First-principles data

Q: What does r²SCAN molecular dynamics give for one impact of a neutral 50 eV Ar atom on α-cristobalite SiO2(101) with 4.9 single silanols per nm² (incident along the normal, on a line that passes 0.60 Å from H 0.1 Å above the top and 1.31 Å from O 0.3 Å below the top, slab at 0 K, depths below the host's highest atom, negative above it) (remark: the total energy wasn't well conserved; one trajectory, not a mean)?
A: The projectile kinetic energy E_k at time 28.9 fs is 27.85 eV, the projectile kinetic energy E_k at time 34.8 fs is 24.53 eV, the projectile kinetic energy E_k at time 53.6 fs is 19.29 eV, the projectile kinetic energy E_k at time 74.9 fs is 5.38 eV, the projectile kinetic energy E_k at time 167.1 fs is 1.31 eV and the projectile kinetic energy E_k at time 272 fs is 0.09 eV.